r2SCAN meta-GGA predicts that Hf2CrIr (space group P4/mmm) has a density of states within about 0.4 eV of the Fermi level of 0.582 states/eV per atom, a spin polarisation near the Fermi level of -57.63 %, a shear modulus (Hill average) of 73.09 GPa, a Young's modulus (Hill average) of 192.2 GPa, an elastic constant C11 of 230.5 GPa and an elastic constant C12 of 162.0 GPa.

DFT (PBEsol) predicts that AgAl3Mn2 (space group P4/mmm, no. 123) has a net moment of 0.69 μB/atom.

DFT (PBEsol) gives CoFeNi3 (space group Cmcm, no. 63) a lattice constant a of 3.519 Å, a lattice constant b of 17.31 Å, a lattice constant c of 3.464 Å, a density of 9.157 g/cm³, a mean distance to the nearest neighbour of 2.443 Å and a shortest distance between two atoms of 2.433 Å.

DFT (PBEsol) gives the (100) surface of Hf2TiCrN4 (space group I-4m2) (8.8 Å film) a theoretical band gap of 0.00 eV.